{"formula": "RuCoSi2", "sg": "P21", "case": "(100) surface, 9.1 Å film", "xc": "DFT (PBEsol)", "D(E) averaged from about 0.2 eV below to about 0.2 eV above EF [states/eV per atom]": 0.484}
{"formula": "D022-TiGa3", "sg": "I4/mmm", "case": "(100) surface, 3.7 Å film", "xc": "DFT (PBEsol)", "D(E) averaged from about 0.2 eV below to about 0.2 eV above EF [states/eV per atom]": 0.847}